With DD-PBE0 on HSE06 geometries, we obtain for a complex of a Li substitutional on Mg and a Na substitutional on Mg (LiMg–NaMg) in MgO (magnesium oxide) [Fm-3m] (charge -1, spin 1/2, about Cs symmetry, nucleus: Na with 6 O at 2.20 to 2.26 Å, part of the defect, 2.26 Å from the atom with the most spin) (remark: HSE06, which gave the structure, may spread the hole too far; the isotropic part lacks core polarization) a ²³Na Fermi contact term of -5.80 MHz and an anisotropic ²³Na hyperfine constant b (A∥ = a + 2b) of 2.84 MHz.